Computed values

H|Ge2Si1|H at +1% strain with 6×10¹² electrons per cm² was studied in VASP (PBE, rigid bands), where its electric-field-induced band gap shift equals 49 meV, its gate bias (V_G) equals 1.42 V and its capacitive equivalent oxide thickness (CET) equals 2.07 nm.
Sn6Nb6Th (P6/mmm) was studied in DFT (r2SCAN), where its calculated energy gap equals 0.00 eV.
Within DFT (r2SCAN), OsWB4 (P-6m2) is found to have a D_calc of 12.50 g/cm³, a formation energy ΔE_cp relative to the most competing phases of 61 meV per atom, a cohesive energy of the solid of 7.11 eV per atom and a density of states at the Fermi energy of 0.29 per eV per atom.
A H interstitial in W2TiB4 (Pmma) was studied in DFT (r2SCAN), where its single-atom hydrogen binding energy in the host equals -1.59 eV, its change in cell volume induced by one extra hydrogen atom equals 1.9 Å³ and its difference in total cell magnetic moment (with minus without one interstitial H atom) equals 0.00 Bohr magnetons.
the (0001) Ba2TeI2 surface (P-3m1) was studied in r²SCAN+rVV10, where its specific surface energy equals 0.08 J m-2.
Ti2PbBaO6 (Pmm2) was studied in hybrid DFT (HSE06), where its calculated energy gap equals 3.40 eV.
Within DFT-PBE, the H2N–Si–CH2–Si–OH surface dimer under +0.5% strain is found to have a strain and crowding energy E_strain+crowding of 0.13 eV per dimer.
Within RPBE, the (20-1) surface of Pd2Ag4Au3 (Cm) is found to have an E_ad of O using RPBE of 1.99 eV, an OOH adsorption energy (RPBE) of 4.03 eV and a ΔE(*O) − ΔE(*OOH) (GGA-RPBE) of -2.04 eV.
Within DD-r²SCANH with spin-orbit coupling, defect chalcopyrite CdGa2Se4 (I-4) is found to have a minimum direct energy gap less the fundamental gap with the dielectric-dependent hybrid DD-r²SCANH of 0.00 eV.
Within DFT (r2SCAN), the (100) epsilon-SnAg3 surface (Pmmn) is found to have a specific surface energy of 0.80 J m-2.
TiP2 (I4/mcm) was studied in DFT (r2SCAN), where its D_calc equals 4.03 g/cm³, its formation energy ΔE_cp relative to the most competing phases equals 37 meV per atom, its cohesive energy of the solid equals 4.67 eV per atom and its density of states at the Fermi energy equals 0.16 per eV per atom. In experiments on TiP2 (phase not stated), the density is 4.272 g/cm³ (X-ray).
Within DFT-PBE, TlTe (Fm-3m) is found to have a net spin moment of 0.00 μB per atom.
PdSrO2 (P4/mmm) was studied in DFT (r2SCAN), where its B_0 equals 123 GPa.
Within r²SCAN+rVV10, Al2Ba3Ge2 (Immm) is found to have a formation energy of -0.60 eV per atom.
CsYCu2P2 (P-3m1) was studied in BEEF-vdW, where its formation energy equals -0.73 eV per atom.
Within DFT (r2SCAN), KLi3SiO4 (P1) is found to have a D_calc of 2.58 g/cm³, a formation energy ΔE_cp relative to the most competing phases of 38 meV per atom and a cohesive energy of the solid of 4.87 eV per atom.
Within r²SCAN+U, scaled to measurement, Al2MgS4 (R-3m) is found to have a Mn²⁺ emission energy (r2SCAN+U) of 1.61 eV.
rock-salt SrTe was studied in r²SCAN+rVV10, where its net spin moment equals 0.00 μB per atom.
WLiCsO4 (P31c) was studied in DFT-PBEsol, where its formation energy equals -2.27 eV per atom.
Within r²SCAN ΔSCF with a full core hole, the dimerized surface of H2N–Si–Si–H units strained by −1% is found to have a N 1s XPS peak shift of 0.02 eV, a Si(2p) core-electron binding energy shift at the left atom of 0.63 eV and a Si 2p chemical shift for the right-hand atom of 0.27 eV.
Within DFT (r2SCAN), RuScP (P-62m) is found to have a D_calc of 6.58 g/cm³, a formation energy ΔE_cp relative to the most competing phases of -163 meV per atom, a cohesive energy of the solid of 5.86 eV per atom and a density of states at the Fermi energy of 0.30 per eV per atom.
a crystal of SnO grown at anion share 1 and a temperature of 620 °C, with sodium doping of 10^19.1 per cm³ was studied in HSE (33% exact exchange) defect energies in mass action (remark: in holes, at the solubility limit), where its log10 of the maximum achievable doping in cm⁻³ equals 19.40.
Within Quantum ESPRESSO (PBE, charged gate), H–Si2–CH3 (ε = −3%, p_s = 1.65×10¹³ cm⁻²) is found to have a gate bias (V_G) of -1.19 V and a capacitive equivalent oxide thickness (CET) of 1.70 nm.
Within DFT (r2SCAN), Ni6Si2B (P-62m) is found to have a D_calc of 7.73 g/cm³, a formation energy ΔE_cp relative to the most competing phases of -16 meV per atom, a cohesive energy of the solid of 5.29 eV per atom and a density of states at the Fermi energy of 0.41 per eV per atom.
H2P–Si–Si(O)(O)–OCH3 dimers was studied in DFT-PBE, where its strain and crowding energy E_strain+crowding equals 0.66 eV per dimer and its electron removal energy equals 4.23 eV.
ZrOS (P213) was studied in DFT (r2SCAN), where its modulus of rigidity equals 58 GPa and its E equals 154 GPa.
Within r²SCAN+rVV10, Ta2VO6(AsO4) (P21/c) is found to have a volume of 15.1 Å^3/atom.
Within DFT (r2SCAN), NiVB (Cmcm) is found to have a volume of 9.5 Å^3/atom.
Within our DFT code (PBEsol), Si: the Si(001) surface with 1 Ge and 3 H added, structure a36ece is found to have an energy difference ΔE with respect to the starting configuration of -0.38 eV.
SnIn3I5 (P-3m1) was studied in r²SCAN+rVV10, where its D_calc equals 4.90 g/cm³, its formation energy ΔE_cp relative to the most competing phases equals 94 meV per atom and its cohesive energy of the solid equals 2.50 eV per atom.
Within DFT (r2SCAN), a H interstitial in Pt4Gd3 (R-3) is found to have a single-atom hydrogen binding energy in the host of 0.03 eV, a change in cell volume induced by one extra hydrogen atom of 3.7 Å³ and a difference in total cell magnetic moment (with minus without one interstitial H atom) of 0.28 Bohr magnetons.
Within DFT (r2SCAN), K2H2TeO5 (P-1) is found to have a self-trapping energy for holes of 1.33 eV and a hole polaron level depth (ε_pol − E_VBM) of 3.39 eV.